Computed values

r2SCAN run on Rh6NiAl5 (Cmmm), (010) face, thickness t = 18.8 Å (remark: doubtful: it includes the strain energy of another functional's geometry) finished: surface energy = 2.15 J/m2
r2SCAN run on HfTaW2Si2 (Fmm2), (110) face, thickness t = 6.5 Å finished: surface energy = 2.42 J/m2
r2SCAN run on ordered Ba0.8Sr0.2Zn (P4/mmm), (110) face, thickness t = 5.6 Å finished: mean distance to the nearest neighbour = 3.210 Å, distance between the film's outermost nuclei = 3.144 Å, shortest distance between two atoms = 3.109 Å
r2SCAN run on Pb2AlNbO6 (Fm-3m), Bi substituting for Pb, 1 in 8 finished: substitution energy = 2.00 eV
PBEsol+SOC run on SrPt3Al2 (P6/mmm) finished: density of states within about 0.4 eV of the Fermi level = 0.315 states/eV per atom
HSE06 run on CaCu2O3 (Pmmn), (100) face, thickness t = 8.1 Å (remark: doubtful: this k-mesh is coarse for a metal) finished: ionization energy = 4.72 eV
PBEsol run on InP, (110) film, about 10 Å thick, with Sb for the outermost P finished: mean distance to the nearest neighbour = 2.563 Å, height between the outermost atoms = 9.516 Å, distance from a replaced site to the nearest atom of the rest of the film = 2.731 Å
r2SCAN run on CsLiMnTe2 (I-4m2), Li_i^{0} defect, 45 atoms/cell (remark: not the ground state) finished: calculated widest gap near the Fermi level = 1.387 eV, calculated gap between filled and empty levels = 0.000 eV
r2SCAN run on CdBiO3 (R3) finished: elastic constant C44 = 33.79 GPa, Poisson's ratio (Hill average) = 0.351, longitudinal speed of sound in a polycrystal = 4.440 km/s, transverse speed of sound in a polycrystal = 2.126 km/s, elastic Debye temperature = 292.4 K
PET-OMat-S (machine-learned potential) run on Zr3PtPd2Zn3 (P-62m) (remark: without LO-TO splitting) finished: top optical phonon = 200 cm-1
r2SCAN run on Ga5AlAs2Sb4 (Pm), Hg_Al defect, sublattice concentration 1/4 (remark: doubtful) finished: substitution energy = 1.33 eV
optPBE-vdW run on HfRh2Al5 (I4/mmm), (100) face, thickness t = 8.1 Å finished: calculated band gap = 0.00 eV